L12 TiAl3 (space group Pm-3m), +1.5% biaxial strain in the (001) plane, other dimensions held by WC -> optical reflectivity at a wavelength of 589 nm 52.32 %, n(589 nm) 3.241, absorption index k at 589 nm 3.034, n(193 nm) 0.611, absorption index k at 193 nm 2.978
TiPt3 (space group Pmmn) by r²SCAN -> optical reflectivity at a wavelength of 589 nm 56.61 %, absorption index k at 589 nm 3.211, absorption index k at 193 nm 2.073
cubic TiS2 (space group Fd-3m), +1.12% shear strain between [001] and [110] by GGA-PBEsol -> optical reflectivity at a wavelength of 589 nm 37.72 %, n(589 nm) 2.221, absorption index k at 589 nm 1.972, n(193 nm) 1.110, absorption index k at 193 nm 1.825 [lab value: unstrained TiS2 (P-3m1): refractive index = 3.79 (at 589 nm, only one index listed)]
PrMo2Si2C (space group P4/mmm, #123), under biaxial strain of -0.75% in the (001) plane by GGA-PBEsol -> optical reflectivity at a wavelength of 589 nm 51.06 %, n(589 nm) 3.217, absorption index k at 589 nm 2.918, n(193 nm) 1.948, absorption index k at 193 nm 2.429
TaRh (space group Pm-3m, #221), in the unit cell of ScRh by GGA-PBEsol (remark: doubtful: two programs disagree under PBEsol) -> optical reflectivity at a wavelength of 589 nm 33.66 %, n(589 nm) 1.940, absorption index k at 193 nm 2.650
TiSe5 (space group Cmcm, #63), +2.4% biaxial strain parallel to (010), zero out-of-plane strain by rev-vdW-DF2 -> optical reflectivity at a wavelength of 589 nm 42.97 %, n(589 nm) 2.526, absorption index k at 589 nm 2.299, n(193 nm) 1.190, absorption index k at 193 nm 1.264
Ga2Al3B3P8 (space group P-6m2, #187) by r2SCAN+D3(BJ) -> optical reflectivity at a wavelength of 589 nm 33.03 %, n(589 nm) 2.692, absorption index k at 589 nm 1.565, n(193 nm) 1.714, absorption index k at 193 nm 2.892
PICl6 (space group P-421m) by DD-RSH-CAM -> optical reflectivity at a wavelength of 589 nm 7.997 %, n(589 nm) 1.788, absorption index k at 589 nm 0.000, n(193 nm) 2.595, absorption index k at 193 nm 0.121